Calculated properties

| compound | space group | functional | modulus of rigidity [GPa] | Young's modulus [GPa] | ν | mass per unit volume [g cm⁻³] | bulk modulus [GPa] | universal anisotropy index A^U |
|---|---|---|---|---|---|---|---|---|
| MgAl$_{4}$S$_{7}$ | #31 | r2SCAN | 19.8 | 47.7 | 0.21 | 2.07 | 26.8 | 0.76 |